First-principles data

Task: estimate the LDA result for α-In2Se3-prototype monolayer AlInSeTe2 (top to bottom Te-In-Se-Al-Te) (the polar form is the one with its fourfold metal below, uniform polarization reversal at fixed lattice) (remark: not checked against measurements; the gap closes away from the polar form, so it's sensitive to the k-mesh).
Answer: switching barrier from the polar form 230.66 meV per 5-atom cell and switching barrier back from the reversed form 114.42 meV per 5-atom cell